First-principles data

Task: estimate the HSE06 result for an O atom (bonded to 1 Ga at 1.84 Å and 2 In at 2.12 to 2.14 Å; 1.3 Å into the amorphous InGaZnO4 from the interface) in a stack of a-SiO$_2$/a-InGaZnO$_4$ stack (remark: one small model of the interface).
Answer: intrinsic-atomic-orbital (IAO) charge of O (ground state) -0.85 e

Task: estimate the ωB97M-V//ωB97X-D3(BJ) result for the Cl-loss channel forming GeHFCl⁻ in DEA to gaseous GeHFCl$_2$ (remark: not checked against measurements).
Answer: thermochemical threshold energy at 0 K 1.15 eV

Q: What does HSE06 on r2SCAN geometries give for an O atom (bonded to 2 Ga and 1 Zn; 2.69 Å from the defect) at interstitial H (charge +1; as a hydroxyl; nearest metals Ga at 2.4 Å, Ga at 2.5 Å, Ga at 2.5 Å, Ga at 2.6 Å and Zn at 2.8 Å) in low-density amorphous structure of InGaZnO$_4$ at 5.24 grams per cubic centimetre (remark: such values missed their lab check; a learned potential made the glass)?
A: The quadrupole coupling C_Q of ¹⁷O is 5.61 MHz.

Task: estimate the ωB97M-V//ωB97X-D3(BJ) result for gaseous Sn(NH2)2 (name: diamidotin).
Answer: N 2p share of the orbital emptied by vertical ionization 99 % and root-mean-square radius of the orbital emptied by vertical ionization 1.8 Å

Task: estimate the transition-state theory on HSE06-D3(BJ)//r2SCAN+rVV10 with a ωB97M-V cluster correction result for the etch step (*CH2)SiF2(CH3) + H2O(g) → *CH3 + SiF2(CH3)(OH)(g) (H2O breaking the last Si-C back bond) on hydroxylated α-cristobalite SiO$_2$(101) (4.9 OH/nm², single silanols) (periodic slab with a lateral area of 1.63 nm²) (remark: r2SCAN+rVV10 missed its lab check on barriers).
Answer: log10 of the rate of crossing the barrier in s⁻¹ (from the gas at 1 Torr, per free site, 25 °C) -27.3, log10 of the rate of crossing the barrier in s⁻¹ (from the gas at 1 Torr, per free site, 250 °C) -15.0, log10 of the rate of crossing the barrier in s⁻¹ (from the gas at 1 Torr, per free site, 600 °C) -8.3, log10 of the rate constant of crossing the barrier in s⁻¹ (from the adsorbed state, 25 °C) -27.0, log10 of the rate constant of crossing the barrier in s⁻¹ (from the adsorbed state, 250 °C) -10.2 and log10 of the rate constant of crossing the barrier in s⁻¹ (from the adsorbed state, 600 °C) -1.3

Q: What does ωB97M-V//r2SCAN+rVV10 give for the etch step (*Si)SiH2F → *SiH + SiHF(g) (SiHF leaving) on Si(111), with one H on each top Si atom (1.15 nm² cell) (remark: r2SCAN+rVV10 missed its lab check on barriers; the products lie above the transition state; the saddle covers only part of the step; the saddle may be that of another motion)?
A: The activation barrier is 1.88 eV and the overall barrier (largest rise from any state to a later one, desorption included) is 2.22 eV.

Q: What does DD-r2SCAN give for Ru on Ga's site in zinc-blende GaAs [F-43m] (net spin 1 μB at charge 0 and 2 μB at charge -1) (remark: the spin is unsure; from an extrapolated curve; such barriers missed their lab check, and real ones can be far lower)?
A: The classical capture barrier from the configuration-coordinate curves (electron capture at charge 0) is 0.02 eV and the classical capture barrier from the configuration-coordinate curves (hole capture at charge -1) is 1.44 eV.

Task: estimate the transition-state theory on optB88-vdW//r2SCAN+rVV10 (no better than guessing on published processes) result for the initial uptake of (1-ethyl-1,4-cyclohexadiene)(ethylbenzene)ruthenium after the inhibitor aniline (100 Pa; a full layer wherever it stays) on clean TiN(100) vs. a-SiO$_2$ with 4.1 OH/nm² (precursor gas at 10 Pa) (remark: r2SCAN+rVV10 missed its lab check on sticking probabilities; first steps on ideal surfaces, not a film's selectivity; one patch of a glass that a learned potential made; the reference surface relaxed to a lower form; the slab has a lower form; this approach missed its lab check on selectivity; uptake on SiO2 is rough; uptake on TiN(100) is rough).
Answer: log10 of the uptake rate on TiN(100) over that on SiO2 (150 °C) -68.1